DFT results

When Sn2InPt2 [P63/mmc, #194] is calculated with r²SCAN, the elastic constant (C11) is 157 GPa, the elastic constant (C12) is 103 GPa, the elastic constant (C13) is 91.3 GPa, the elastic constant (C33) is 183 GPa and the elastic constant (C44) is 52.1 GPa.

When Cu3RhSr4 [Pmm2, #25] is calculated with r²SCAN, the elastic constant (C11) is 62.0 GPa, the elastic constant (C12) is 19.1 GPa, the elastic constant (C13) is 24.9 GPa, the elastic constant (C22) is 54.2 GPa, the elastic constant (C23) is 24.4 GPa and the elastic constant (C33) is 37.2 GPa.

When Ti5PdS10 [P-1, #2] is calculated with r²SCAN, the elastic constant (C24) is 6.6 GPa, the elastic constant (C25) is -2.0 GPa, the elastic constant (C26) is -3.4 GPa, the elastic constant (C34) is 29.6 GPa, the elastic constant (C35) is 6.7 GPa and the elastic constant (C36) is -2.0 GPa.

We ran r²SCAN+U on Mg7NiSi4O16 [P-1] and found that its elastic constant (C11) is 333 GPa, its elastic constant (C12) is 76.7 GPa, its elastic constant (C13) is 73.7 GPa, its elastic constant (C22) is 239 GPa, its elastic constant (C23) is 75.8 GPa and its elastic constant (C33) is 207 GPa.

When CuAg2AsO4 [P1, #1] is calculated with r²SCAN, the elastic constant (C45) is 7.6 GPa, the elastic constant (C46) is -2.2 GPa and the elastic constant (C56) is -4.7 GPa.

When Pt3RhSi4 [Pm, #6] is calculated with r²SCAN, the elastic constant (C11) is 335 GPa, the elastic constant (C12) is 151 GPa, the elastic constant (C13) is 120 GPa, the elastic constant (C22) is 272 GPa, the elastic constant (C23) is 165 GPa and the elastic constant (C33) is 329 GPa.

We ran r²SCAN on AuMgF6 [R-3, #148] and found that its elastic constant (C11) is 58.1 GPa, its elastic constant (C12) is 4.6 GPa, its elastic constant (C13) is 31.9 GPa, its elastic constant (C33) is 80.1 GPa, its elastic constant (C44) is 43.5 GPa and its elastic constant (C14) is -19.8 GPa.

We ran r²SCAN+rVV10 on PtPS4 [P-1, #2] and found that its elastic constant (C45) is -8.9 GPa, its elastic constant (C46) is -6.9 GPa and its elastic constant (C56) is 11.3 GPa.

We ran r²SCAN on Sn2In5Mg5 [C2/m, #12] and found that its elastic constant (C46) is -1.6 GPa.

When NdPS4 [I41/acd, #142] is calculated with r²SCAN, the elastic constant (C11) is 60.8 GPa, the elastic constant (C12) is 25.8 GPa, the elastic constant (C13) is 26.6 GPa, the elastic constant (C33) is 87.9 GPa, the elastic constant (C44) is 22.7 GPa and the elastic constant (C66) is 18.4 GPa.

We ran r²SCAN+U on GaCoSr2O5 [Cmc21, #36] and found that its elastic constant (C44) is 58.5 GPa, its elastic constant (C55) is 62.1 GPa and its elastic constant (C66) is 67.3 GPa.

When Zr3InN2 [P63/mmc, #194] is calculated with r²SCAN, the elastic constant (C11) is 316 GPa, the elastic constant (C12) is 82.7 GPa, the elastic constant (C13) is 114 GPa, the elastic constant (C33) is 273 GPa and the elastic constant (C44) is 103 GPa.